amorphous InGaZnO4 (cooled at 3 K/ps), Ga atom (bonded to 4 O; 3.22 Å from the defect) at an O vacancy with one H 2.3 Å away (charge -1; as H on metal; the missing O was bonded to 2 In and 1 Ga; the metals nearest to the vacant site are Ga at 1.4 Å, In at 1.8 Å, In at 2.2 Å, Ga at 3.3 Å and Zn at 3.5 Å) by DFT (r2SCAN) (remark: such values missed their lab check; a learned potential made the glass; metals trap two of the electrons, and in HSE06 such forms are almost never as stable as charge +1; the sign means little, as η is near 1) => ⁷¹Ga quadrupolar coupling constant C_Q 15.0 MHz, electric-field-gradient (EFG) asymmetry η 0.98
amorphous In-Ga oxide (In:Ga = 1:1), Ga atom (bonded to 4 O; to 5 O without the defect; 2.83 Å from the defect) at an O vacancy holding one H (charge +1; as H on metal; the missing O was bonded to 1 In and 2 Ga; nearest metals Ga at 1.6 Å, In at 2.2 Å, Ga at 2.8 Å, In at 3.4 Å and Ga at 3.6 Å) by LAK on r²SCAN geometries (remark: such values missed their lab check; a learned potential made the glass; includes a lasting rearrangement of the glass) => ⁷¹Ga quadrupolar coupling constant C_Q 11.1 MHz